CsFeSnS3 in Fmm2 / r²SCAN+rVV10 / calculated bandgap: 0.51 eV
Br2O5Sc2Sr3 in I4/mmm, no. 139 / r²SCAN0 / calculated direct band gap: 7.19 eV / density: 4.64 g/cc / energy above the lowest-energy combination of other phases: 4 meV per atom